Calculations on a neutral vacancy on the Zr sublattice in ordered Hf$_{0.5}$Zr$_{0.5}$AuGe$_{2}$ in P4mm (relative to the pure elements, supercell of 32 atoms) with vdW-DF2 (remark: doubtful: it includes the strain energy of another functional's geometry) yield a defect formation energy of 1.79 eV.
With DFT (PBEsol), we obtain for a neutral vacancy on the Br sublattice (10-fold site) in RaSrBr$_{4}$ in R$\bar{3}$m (relative to the pure elements, supercell of 24 atoms) a defect formation energy of 4.05 eV.